formula & symmetry & method & average volume per atom [Å³/atom] \\
\hline
tetragonal Li4 O4 Pt1 & No. 87 & DFT-PBEsol & 10 \\